An O atom (bonded to 3 In; to 3 In and 1 Zn without the defect; 2.49 Å from the defect) at interstitial H (charge -1; as H on metal; nearest metals Zn at 1.6 Å, Zn at 1.8 Å, In at 2.9 Å, Zn at 3.0 Å and In at 3.3 Å) in a-InGaZnO (In:Ga:Zn = 1:1:4) was studied in r2SCAN meta-GGA (remark: not checked against measurements; a learned potential made the glass; usually not the lowest form at this charge; without the cell's charged background, about 0.2 eV higher per unit of positive charge; with the core hole its sign may differ), where its initial-state contribution to the O 1s binding energy shift from the average over O atoms in the defect-free film equals -0.39 eV and its initial-state O 1s core-level shift (CLS) from the same atom's binding energy in the pristine structure equals -0.59 eV.
Within r2SCAN meta-GGA, vacancy-mediated Ti diffusion in MoN (Pnma) (on Mo's site, paired with a vacancy of Mo, axes b < c < a) is found to have a Bader atomic charge of titanium in the transition-state configuration of 1.78 e, a local magnetic moment on Ti in the transition state of 0.02 μB, a relaxation volume at the saddle point of -2.5 Å3 and a minimum Ti-N distance at the transition state of 1.99 angstrom.
Within DFT (PBEsol), the band of the Mo-Cl stretch of Cl bonded to Mo (mixed with the skeletal bend at Mo bonded to three Cl and two O; one mode per cell) at the reacting site after the step O-MoCl4* + H2O → O-MoCl3(OH)* + HCl (earlier: MoCl5 binds at O-H and loses Cl as HCl) on α-cristobalite SiO2(101) with 4.9 single silanols per nm² (1.6 nm² cell) (remark: such values missed their lab check in r2SCAN+rVV10; the product may have lower forms; less sure, as it couples to atoms that were held) is found to have a vibrational frequency in the harmonic approximation of 422 cm-1.
w-AlN:In with In at 8.33% of cation sites ((0001) film at +1% biaxial strain, one quasi-random Al44In4N48 cell, single domain) was studied in r2SCAN+rVV10, where its electronic (clamped-ion) part of the piezoelectric coefficient e33 equals -0.43 C m⁻², its ionic contribution to the piezoelectric coefficient e33 equals 2.05 C m⁻² and its frozen-ion elastic constant C33 equals 442 GPa.
Within rev-vdW-DF2//r2SCAN+rVV10, the reaction HfCpCl3 → Hf(C5H5)Cl2* + Cl* (HfCpCl3 = trichloro(cyclopentadienyl)hafnium) at a full inhibitor layer of (dimethylamino)trimethylsilane (bound by SiMe3(NMe2) → SiC5H14N* + ½ H2; 1.9 per nm²), less one molecule per cell, on bare Ru(0001) surface (1.57 nm² cell) (remark: not checked against measurements; an unconfirmed saddle) is found to have an ETS − E(separated reactants) of -2.22 eV, a ΔE‡ (from the adsorbed state) of 0.16 eV and an increase in TS energy caused by the inhibitor, relative to the uninhibited surface, each at its best site of 0.17 eV.
a pair of neutral Ar and Ru atoms in vacuum (lowest electronic state found, relative to the separate atoms) was studied in scalar-relativistic LDA (remark: not checked against measurements), where its interaction energy ΔE_int at 1.2 Å equals 44.89 eV, its interaction energy ΔE_int at 1.3 Å equals 29.04 eV, its interaction energy ΔE_int at 1.4 Å equals 18.78 eV, its interaction energy ΔE_int at 1.5 Å equals 12.06 eV, its interaction energy ΔE_int at 1.6 Å equals 7.599 eV and its interaction energy ΔE_int at 1.8 Å equals 2.648 eV.
gaseous AuCl(CO) was studied in PBE0-D3(BJ), where its permanent electric dipole moment equals 3.67 D, its HOMO level equals -8.31 eV, its computed E_gap (HOMO-LUMO) equals 5.98 eV, its ZPE equals 25.0 kJ/mol, its standard molar entropy at 298 K equals 297 J/(mol K) and its ω of the strongest IR band (harmonic) equals 2229 cm-1.
Within r2SCAN molecular dynamics, one impact of a neutral 15 eV He atom on bare W(100) surface (incident along the normal, on a line that passes 0.81 Å from W at the top and 1.67 Å from W 1.5 Å below the top, slab at 0 K, depths below the host's highest atom, negative above it) (remark: one trajectory, not a mean) is found to have an Ek(projectile) at t = 0.5 fs of 14.98 eV, an Ek(projectile) at t = 2.9 fs of 14.92 eV, an Ek(projectile) at t = 5.3 fs of 14.78 eV, an Ek(projectile) at t = 7.8 fs of 13.85 eV, an Ek(projectile) at t = 10.6 fs of 6.25 eV and an Ek(projectile) at t = 11.1 fs of 5.65 eV.
Within PBE0-D3(BJ)//ωB97X-D3(BJ), the gas-phase ion-pair formation e⁻ + Ni(CO)3(NMe3) → Ni(CO)3⁻ + NMe3⁺ + e⁻ (remark: not checked against measurements) is found to have a thermodynamic threshold energy at 0 K of 7.07 eV.
Within r2SCAN+rVV10//rev-vdW-DF2, Ta3B4 (Immm) (remark: not checked against measurements) is found to have an enthalpy of formation at 298 K (harmonic approximation) of -0.851 eV/atom.
Ge-substituted ZrO₂ (monoclinic, P21/c) with a Ge cation fraction of 25% (stress-free, one quasi-random Zr24Ge8O64 cell) was studied in HSE06 hybrid DFT (remark: not checked against measurements; the monoclinic phase is strongly distorted), where its orientationally averaged ε∞ equals 4.40.
Within r2SCAN+rVV10//rev-vdW-DF2, cyclo[C(CH₃)(SiI)CHCHCHCH]* → cyclo[C(CH₃)(Si)CHCHCHCH]* + I* on Si-terminated PtSi(011) (b < a < c) (remark: the same calculation in rev-vdW-DF2 missed its lab check; the saddle has no imaginary mode on a rigid slab) is found to have an activation energy from the adsorbed reactant of 0.08 eV.
Within r2SCAN+rVV10, the 5-cation-layer unsupported (110) slab of polar Pmn2_1 HfO₂ (indexed on a 3.4 × 5.1 × 3.8 Å cell, with 2 H2O taken up on each face per 47 Å² cell) (remark: not checked against measurements) is found to have a ΔE vs. bulk m-phase (P21/c) and free H₂O at 0 K of 267.5 meV per cation and a relative energy of the parent bulk polymorph, referenced to bulk monoclinic P21/c of 109.9 meV per cation.
Within ωB97M-V//ωB97X-D3(BJ), gaseous VO2Cl (name: chlorodioxovanadium) is found to have a change in cation energy upon geometry optimization from the neutral structure of -0.47 eV and an E(anion, optimized) − E(anion, neutral geometry) of -0.36 eV.
An In atom (bonded to 5 O at 2.05 to 2.64 Å) in reduced-density amorphous InGaZnO₄ (ρ = 5.24 g cm⁻³) (defect-free, quenched sample 4) was studied in r2SCAN meta-GGA (remark: such values missed their lab check, which had only other elements; a learned potential made the glass; the sign means little, as η is near 1), where its C_Q (e²qQ/h) of ¹¹⁵In equals -215 MHz and its EFG asymmetry parameter η equals 0.95.
Within r2SCAN meta-GGA, an O atom (bonded to 4 In; 3.98 Å from the defect) (the higher in coupling of 2 such) at an O vacancy holding one H (charge +1; as H on metal; the missing O was bonded to 3 In; nearest metals In at 2.3 Å, In at 2.7 Å, In at 2.8 Å, In at 2.8 Å and In at 3.6 Å) in amorphous In2O3 (remark: such values missed their lab check; a learned potential made the glass) is found to have a ¹⁷O QCC (C_Q) of 1.83 MHz and an EFG asymmetry parameter η of 0.38.
Within DD-RSH-CAM, substitutional Cr in diamond-cubic Ge (Fd3̄m) is found to have a nearest-neighbour Cr–Ge distance, charge state 0 of 2.50 angstrom, a displacement of Cr from the lattice site in charge state 0 of 0.18 angstrom, a nearest-neighbour Cr–Ge distance, charge state -1 of 2.45 angstrom, a displacement of Cr from the lattice site in charge state -1 of 0.03 angstrom, a nearest-neighbour Cr–Ge distance, charge state -2 of 2.43 angstrom and a displacement of Cr from the lattice site in charge state -2 of 0.05 angstrom.
Within PBE0-D4//rev-vdW-DF2, solid Mg(C13H25N2)2 (C13H25N2 has SMILES CC(=CC(C)=NC(C)(C)C)[N-]C(C)(C)C) (molecular crystal, space group P21/c, 4 formula units per primitive cell) (remark: the same calculation in rev-vdW-DF2 missed its lab check on differences between like compounds) is found to have a static sublimation energy without vibrational contributions of 121.2 kJ/mol, an enthalpy of sublimation at 298 K, estimated as the static sublimation energy minus 2RT of 116.2 kJ/mol and a D4 term of the sublimation energy excluding zero-point and thermal effects of 143.1 kJ/mol.
Within TASK on r2SCAN geometries, Si3Ge (P-4m2) with N on 12.5% of the Ge sites (1.5×10²¹ cm⁻³) (ordered alloy, periodic array of neutral dopants, at the undoped r2SCAN lattice, site symmetry m, no spin-orbit coupling) (remark: not checked against measurements; another form is close in energy, and other methods may prefer it) is found to have a change in energy on doping of the lowest component of the split majority-spin conduction band edge of -1.372 eV, a spectral weight of the lowest majority-spin level of the split conduction band minimum of 16 %, a shift ΔE of the second-lowest CBM-derived majority-spin level upon doping of -0.658 eV, a spectral weight of the second-lowest level into which the conduction band edge splits (majority spin) of 9 %, a shift on doping of the third-lowest level into which the conduction band edge splits (majority spin) of 0.130 eV and a spectral weight of the third-lowest level into which the conduction band edge splits (majority spin) of 53 %.
gaseous CoCp(CO)(thf) (thf: tetrahydrofuran) was studied in r2SCAN-D4//PBE0-D3(BJ) (remark: a ground state's spin is unsure), where its broken-symmetry singlet–triplet energy difference, E(BS singlet) − E(triplet) equals 9.8 kJ/mol.
Within HSE06 hybrid DFT, K in an interstitial position in β-Ga₂O₃ (with the pure elements as reservoirs) (remark: a lower state may be missing; not checked against measurements) is found to have a formation energy (EF = Eg/2) of 3.27 eV, a most stable charge state with the Fermi level at midgap of 1 e and a defect formation energy ΔHD,q (q = +1, EF = EV) of 1.16 eV.
HfBr₄ on unpassivated, bare Co(0001) (coverage 1.19 per nm², intact) was studied in r2SCAN+rVV10, where its shortest Hf(adsorbate)-Co(surface) bond length equals 2.29 angstrom, its shortest Br(adsorbate)-Co(surface) bond length equals 2.63 angstrom and its largest-magnitude change in Br-Hf bond length on adsorption (signed) equals 0.290 angstrom.
Within transition-state theory on rev-vdW-DF2//r2SCAN+rVV10, the reaction MoCl5 → MoCl4* + Cl* at a full inhibitor layer of ethanethiol (bound by EtSH → C2H5S* + ½ H2; 5.9 per nm²) on bare Mo(110) surface (1.54 nm² cell, gas at 10 Pa) (remark: not checked against measurements; each molecule is taken to wait as the bound ion; from a constrained structure, not a true saddle; the adsorbed precursor is ionized, so this holds only at about one per cell; the inhibitors move aside, over an unknown barrier; the top may be a constrained point on the way into the layer; with estimated vibrations) is found to have a log10[k(400 °C)/s⁻¹] for the adsorbed precursor state reacting of 0.4.
Within r2SCAN meta-GGA, B_Si at the C-core 90° Shockley partial in the basal plane of SiC (P6₃mc) (4H polytype, Burgers vector 1/3⟨1-100⟩, line along ⟨11-20⟩, glide plane (0001), core structure: glide set, with the double-period reconstruction, one defect per 12.3 Å of line) is found to have a dNN(B) at the dislocation core, q = -1 of 1.69 angstrom, a Löwdin atomic charge of B at the dislocation core (defect charge state -1) of 0.09 e, a distance r from the core center, most stable site, charge state -1 of 3.2 angstrom and a Voronoi excess volume, before segregation, of its most favourable core site at charge -1 of -5.8 %.